DFT results

* a-HfO2 with a surface OH coverage of 6.7 per nm², reaction [C8H17S]* + Hf(NMe2)4 → NMe2* + [C8H17S]Hf(NMe2)3 (Hf(NMe2)4 = tetrakis(dimethylamido)hafnium) at a full inhibitor layer of 1-octanethiol (bound by OctSH + OH* → C8H17S* + H2O; 4.2 per nm²), 1.19 nm² cell: optB88-vdW//r²SCAN+rVV10 (remark: not checked against measurements; a higher saddle may lie on the way; from a constrained structure, not a true saddle; one patch of a glass that a learned potential made) TS energy relative to separated reactants 2.01 eV, reaction barrier from the adsorbed state 2.91 eV
* clean W(110), reaction Hf(MeCp)2Me2 → Hf(MeCp)Me2* + MeCp* (Hf(MeCp)2Me2 = dimethylbis(methylcyclopentadienyl)hafnium) at a full inhibitor layer of acetylacetone (enol) (bound by Hacac → C5H7O2* + ½ H2; 2.7 per nm²), 1.48 nm² cell: r²SCAN+rVV10 (remark: not checked against measurements; from a constrained structure, not a true saddle; the inhibitors move aside, over an unknown barrier) TS energy relative to separated reactants 6.86 eV, reaction barrier from the adsorbed state 7.56 eV